First-principles data

Calculations on the Pd–Lu pair (neutral atoms, isolated) (lowest state found, V(r)/(Z_1Z_2e²/4πε_0r)) with scalar-relativistic r2SCAN (remark: not checked against measurements) yield a screening function at r = 1.4 Å of 0.000867, a screening function at r = 1.5 Å of 0.000523, a screening function at r = 1.6 Å of 0.000285, a screening function at r = 1.8 Å of 9e-06, a screening function at r = 2 Å of -0.000118 and a screening function at r = 2.2 Å of -0.000171.
With scalar-relativistic r2SCAN, we obtain for the Nb–Ba pair (neutral atoms, isolated) (lowest state found, V(r)/(Z_1Z_2e²/4πε_0r)) (remark: not checked against measurements) a screening function at r = 0.35 Å of 0.0916, a screening function at r = 0.4 Å of 0.0720, a screening function at r = 0.45 Å of 0.0583, a screening function at r = 0.5 Å of 0.0481, a screening function at r = 0.6 Å of 0.0330 and a screening function at r = 0.7 Å of 0.0224.
With scalar-relativistic r2SCAN, we obtain for an isolated pair of neutral Xe and Hf atoms (lowest electronic state found, the interaction energy over the bare nuclei's repulsion) (remark: not checked against measurements) a screening function at r = 0.4 Å of 0.0599, a screening function at r = 0.45 Å of 0.0464, a screening function at r = 0.5 Å of 0.0367, a screening function at r = 0.6 Å of 0.0241, a screening function at r = 0.7 Å of 0.0160 and a screening function at r = 0.8 Å of 0.0109.
Calculations on the Sc–Ta pair (neutral atoms, isolated) (lowest state found, V(r)/(Z_1Z_2e²/4πε_0r)) with scalar-relativistic r2SCAN (remark: not checked against measurements) yield a screening function at r = 0.7 Å of 0.0197, a screening function at r = 0.8 Å of 0.0132 and a screening function at r = 0.9 Å of 0.00888.
Calculations on the Y–Au pair (neutral atoms, isolated) (lowest state found, V(r)/(Z_1Z_2e²/4πε_0r)) with scalar-relativistic r2SCAN (remark: not checked against measurements) yield a screening function at r = 0.35 Å of 0.0821, a screening function at r = 0.4 Å of 0.0646, a screening function at r = 0.45 Å of 0.0510, a screening function at r = 0.5 Å of 0.0402, a screening function at r = 0.6 Å of 0.0261 and a screening function at r = 0.7 Å of 0.0177.
Calculations on the Rh–Cs pair (neutral atoms, isolated) (lowest state found, V(r)/(Z_1Z_2e²/4πε_0r)) with scalar-relativistic r2SCAN (remark: not checked against measurements) yield a screening function at r = 0.8 Å of 0.0153, a screening function at r = 0.9 Å of 0.0109, a screening function at r = 1 Å of 0.00766, a screening function at r = 1.1 Å of 0.00529, a screening function at r = 1.2 Å of 0.00361 and a screening function at r = 1.3 Å of 0.00245.
With scalar-relativistic r2SCAN, we obtain for the Cl–Ta pair (neutral atoms, isolated) (lowest state found, V(r)/(Z_1Z_2e²/4πε_0r)) (remark: not checked against measurements) a screening function at r = 0.7 Å of 0.0213, a screening function at r = 0.8 Å of 0.0149 and a screening function at r = 0.9 Å of 0.0104.
Calculations on an isolated pair of neutral Y and Sb atoms (lowest electronic state found, the interaction energy over the bare nuclei's repulsion) with scalar-relativistic r2SCAN (remark: not checked against measurements) yield a screening function at r = 0.3 Å of 0.121, a screening function at r = 0.35 Å of 0.0972, a screening function at r = 0.4 Å of 0.0766, a screening function at r = 0.45 Å of 0.0613, a screening function at r = 0.5 Å of 0.0502 and a screening function at r = 0.6 Å of 0.0350.
With scalar-relativistic r2SCAN, we obtain for the Mg–Zn pair (neutral atoms, isolated) (lowest state found, V(r)/(Z_1Z_2e²/4πε_0r)) (remark: not checked against measurements) a screening function at r = 0.5 Å of 0.0691, a screening function at r = 0.6 Å of 0.0481, a screening function at r = 0.7 Å of 0.0343, a screening function at r = 0.8 Å of 0.0236, a screening function at r = 0.9 Å of 0.0161 and a screening function at r = 1 Å of 0.0112.
With scalar-relativistic r2SCAN, we obtain for the Fe–Cu pair (neutral atoms, isolated) (lowest state found, V(r)/(Z_1Z_2e²/4πε_0r)) (remark: not checked against measurements) a screening function at r = 0.25 Å of 0.185, a screening function at r = 0.3 Å of 0.144, a screening function at r = 0.35 Å of 0.115, a screening function at r = 0.4 Å of 0.0915, a screening function at r = 0.45 Å of 0.0704 and a screening function at r = 0.5 Å of 0.0546.
Calculations on an isolated pair of neutral B and Tl atoms (lowest electronic state found, the interaction energy over the bare nuclei's repulsion) with scalar-relativistic r2SCAN (remark: not checked against measurements; lacks spin-orbit coupling, which matters here) yield a screening function at r = 0.8 Å of 0.0188, a screening function at r = 0.9 Å of 0.0131, a screening function at r = 1 Å of 0.00918, a screening function at r = 1.1 Å of 0.00646, a screening function at r = 1.2 Å of 0.00450 and a screening function at r = 1.3 Å of 0.00306.
Calculations on the N–Cr pair (neutral atoms, isolated) (lowest state found, V(r)/(Z_1Z_2e²/4πε_0r)) with scalar-relativistic r2SCAN (remark: not checked against measurements) yield a screening function at r = 1.4 Å of -0.00176.